| Compound | Case | Functional | Remark | Binding energy Eb of the sulfur 2p3/2 level with respect to the vacuum level of the surface without adsorbates (calibrated to one measured line) [eV] |
|---|---|---|---|---|
| monoclinic HfO₂(1̄11) fluorinated to 18.3 F atoms/nm² | S atom (bonded to H and C, and to Hf of the surface) of intact adsorbed EtSH, adsorbed at an areal density of 0.76/nm² | HSE06 ΔSCF on r²SCAN+rVV10 geometries | its lab check passed, but had no case like this; the surface is metastable, as it has a lower form; a bond of the surface opens | 169.88 |